Simulation summary

Task: estimate the r²SCAN result for orthorhombic YAu₂Zn₄ in No. 65.
Answer: unscreened free-carrier plasma energy ħω_p 6.79 eV, smallest eigenvalue of the unscreened plasma frequency tensor 5.15 eV, lowest bulk plasmon energy 11.98 eV, plasmonic figure of merit −ε′/ε″ at 633 nm 0.41, fraction of incident sunlight absorbed by an opaque specimen 27 % and visible transmittance T_vis at a film thickness of 10 nm 24 %

Task: estimate the r2SCAN+rVV10 result for monoclinic LaIn₂SnTe₄ in No. 10.
Answer: unscreened free-carrier plasma energy ħω_p 2.39 eV, smallest eigenvalue of the unscreened plasma frequency tensor 1.83 eV, lowest bulk plasmon energy 13.83 eV, fraction of incident sunlight absorbed by an opaque specimen 55 %, visible transmittance T_vis at a film thickness of 10 nm 24 % and bandwidth of hyperbolic dispersion 0.00 eV

Task: estimate the r²SCAN result for ScZr3Sn2C2 in P3m1.
Answer: unscreened free-carrier plasma energy ħω_p 4.14 eV, smallest eigenvalue of the unscreened plasma frequency tensor 2.57 eV, lowest bulk plasmon energy 15.97 eV, fraction of incident sunlight absorbed by an opaque specimen 47 %, visible transmittance T_vis at a film thickness of 10 nm 25 % and bandwidth of hyperbolic dispersion 0.00 eV

Task: estimate the r²SCAN result for tetragonal NiPdIn₄ in No. 140.
Answer: unscreened free-carrier plasma energy ħω_p 5.93 eV, smallest eigenvalue of the unscreened plasma frequency tensor 5.13 eV, lowest bulk plasmon energy 12.28 eV, plasmonic figure of merit −ε′/ε″ at 633 nm 0.38, fraction of incident sunlight absorbed by an opaque specimen 30 % and visible transmittance T_vis at a film thickness of 10 nm 25 %

Q: What does r²SCAN give for hexagonal Pd₃Bi in No. 194?
A: The unscreened free-carrier plasma energy ħω_p is 4.42 eV, the smallest eigenvalue of the unscreened plasma frequency tensor is 3.72 eV, the lowest bulk plasmon energy is 19.49 eV, the plasmonic figure of merit −ε′/ε″ at 633 nm is 0.31, the fraction of incident sunlight absorbed by an opaque specimen is 37 % and the visible transmittance T_vis at a film thickness of 10 nm is 22 %.

Q: What does r²SCAN give for monoclinic Cu₃SiSeS₃ in No. 8?
A: The unscreened free-carrier plasma energy ħω_p is 2.57 eV, the smallest eigenvalue of the unscreened plasma frequency tensor is 2.42 eV, the lowest bulk plasmon energy is 1.42 eV, the width of the transparency window above the plasmon is 0.00 eV, the fraction of incident sunlight absorbed by an opaque specimen is 72 % and the visible transmittance T_vis at a film thickness of 10 nm is 88 %.

Q: What does r²SCAN give for trigonal Mg₃ZrCu₈ in No. 156?
A: The unscreened free-carrier plasma energy ħω_p is 3.72 eV, the smallest eigenvalue of the unscreened plasma frequency tensor is 3.23 eV, the lowest bulk plasmon energy is 12.17 eV, the plasmonic figure of merit −ε′/ε″ at 633 nm is 0.77, the fraction of incident sunlight absorbed by an opaque specimen is 28 % and the visible transmittance T_vis at a film thickness of 10 nm is 25 %.

Q: What does r²SCAN give for Ba5Ga5Ge in P-6m2?
A: The unscreened free-carrier plasma energy ħω_p is 2.45 eV, the smallest eigenvalue of the unscreened plasma frequency tensor is 2.18 eV, the lowest bulk plasmon energy is 9.88 eV, the fraction of incident sunlight absorbed by an opaque specimen is 50 %, the visible transmittance T_vis at a film thickness of 10 nm is 25 % and the bandwidth of hyperbolic dispersion is 0.00 eV.

Q: What does r²SCAN give for rhombohedral Sc₄CuZn₂Ga in No. 166?
A: The unscreened free-carrier plasma energy ħω_p is 3.92 eV, the lowest bulk plasmon energy is 13.53 eV, the fraction of incident sunlight absorbed by an opaque specimen is 49 %, the visible transmittance T_vis at a film thickness of 10 nm is 29 %, the bandwidth of hyperbolic dispersion is 0.00 eV and the average interband ε₂ between 800 and 2500 nm is 11.

Task: estimate the r²SCAN result for monoclinic CuIn₃ in No. 11.
Answer: unscreened free-carrier plasma energy ħω_p 7.82 eV, smallest eigenvalue of the unscreened plasma frequency tensor 6.76 eV, lowest bulk plasmon energy 11.58 eV, plasmonic figure of merit −ε′/ε″ at 633 nm 1.4, fraction of incident sunlight absorbed by an opaque specimen 16 % and visible transmittance T_vis at a film thickness of 10 nm 12 %

Task: estimate the r²SCAN result for orthorhombic YMg₃Pd₂ in No. 71.
Answer: unscreened free-carrier plasma energy ħω_p 4.09 eV, smallest eigenvalue of the unscreened plasma frequency tensor 3.07 eV, lowest bulk plasmon energy 10.38 eV, plasmonic figure of merit −ε′/ε″ at 633 nm 0.82, fraction of incident sunlight absorbed by an opaque specimen 28 % and visible transmittance T_vis at a film thickness of 10 nm 34 %

Task: estimate the r²SCAN result for CaMg14Al in Amm2.
Answer: unscreened free-carrier plasma energy ħω_p 4.85 eV, smallest eigenvalue of the unscreened plasma frequency tensor 4.29 eV, lowest bulk plasmon energy 11.01 eV, plasmonic figure of merit −ε′/ε″ at 633 nm 2.7, fraction of incident sunlight absorbed by an opaque specimen 12 % and visible transmittance T_vis at a film thickness of 10 nm 26 %